First-principles data

Ga3Al2NP4 [R3m], (11-20) surface, 5.6 Å film; GGA-PBEsol; mean NN distance: 2.192 angstrom; z$_{max}$ − z$_{min}$ of the slab's atomic positions: 4.335 angstrom; minimum nearest-neighbour distance: 1.811 angstrom
TiPtSi2 [Pmn21]; SevenNet-l3i5 (machine-learned potential); lowest zone-center optical phonon frequency (negative if imaginary): 86.10 cm⁻¹
(0001) epsilon-In$_{2}$S$_{3}$ surface, 8.8 Å film; PBE0@PBE; calculated lowest direct bandgap: 3.433 eV [experiment: bulk In2S3 (β, I41/amd): smallest direct gap 2.03 eV (300 K, optical)]
MoTaS4 [P-6m2], As substituting for S (next to 3 Ta), 1 in 16; PBE+D3(BJ); cell length a: 3.219 angstrom; lattice parameter c: 12.10 angstrom; average bond length at the dopant site (3 nearest neighbors): 2.641 angstrom; relative change in mean atomic volume: 0.239 %